Computed values

formula & system & method & remark & result \\
\hline
gas-phase ion-pair formation e⁻ + GeHEt2 → GeEt2⁺ + H⁻ + e⁻ & - & ωB97M-V//ωB97X-D3(BJ) & not checked against measurements & thermochemical reaction threshold ΔE(0 K) 9.07 eV \\
Ir(111), with a quarter layer of O in fcc hollows (2×2) & surface Ir atom (bonded to 9 Ir, and to C and Co of the adsorbate; 1.1 Å below the adsorbate-free surface's top heavy atom; one of 2 alike) beside reacted dicobalt hexacarbonyl tert-butylacetylene (split into C10H10Co2O4 (on Ir), CO (on Ir and O) and CO2 (with O from the slab, with no bond to the surface)), coverage 0.98 per nm² & r²SCAN+rVV10 & other products may be lower & minimum bond distance r$_{min}$(Ir–Ir) 2.73 angstrom; largest bond length d(Ir–Ir) 2.81 angstrom; length of the Ir-C bond to the adsorbed species 2.00 angstrom; length of the Ir-Co bond to the adsorbed species 3.07 angstrom \\
ZnO (zinc(II) oxide) & N incorporated on the O sublattice paired with Li incorporated on the Zn sublattice, q = -1, C3v & RPBE at r²SCAN's lattice & - & average distance between the defect N atom and 3 neighboring Zn atoms 1.911 angstrom; average distance between the defect Li atom and 3 neighboring O atoms 1.899 angstrom \\
gas-phase reaction YCp3(NHMe2) → YCp3 + HNMe2 & - & PBE0-D3(BJ) & - & r(Y-N), leaving ligand, reactant geometry 2.594 angstrom; total Wiberg-Mayer bond order to the dissociating ligand 0.32; relaxed force constant of the cleaved bond, before cleavage 53 N/m; net Bader charge on the leaving group in the reactant 0.04 e; bond snapping energy (electronic, unrelaxed fragments) 105 kJ/mol \\